DFT results

crystal, space group, system, method, remark, result
Ba2PtPdGa6, "R-3m, no. 166", "(11-20)-oriented surface, slab thickness = 9.8 Å", GGA-PBEsol, doubtful: the cell's symmetry or starting geometry may have kept it from a lower structure, surface energy 0.87 J/m2
Ge3Si3N8, "P3, no. 143", "tin on the germanium site (site 1 of 2), sublattice concentration 1/6", MACE-MPA-0 (machine-learned potential), -, substitution energy 1.11 eV